Q: What does r²SCAN give for a Ga atom (bonded to 4 O; 2.74 Å from the defect) at interstitial H (charge -1; as a hydroxyl; nearest metals Ga at 2.4 Å, In at 2.6 Å, In at 2.7 Å, Ga at 2.7 Å and Ga at 2.9 Å) in amorphous InGaZnO4 of low density (5.53 g/cm³) (remark: not checked against measurements; a learned potential made the glass; metals trap two of the electrons, and in HSE06 such forms are almost never as stable as charge +1; without the cell's charged background, about 0.2 eV higher per unit of positive charge; with the core hole its sign may differ)?
A: The Ga 1s binding energy shift in the initial-state approximation, relative to the Ga mean in the pristine film is 0.01 eV and the initial-state gallium 1s core-electron binding energy minus that of the same atom without the defect is -0.04 eV.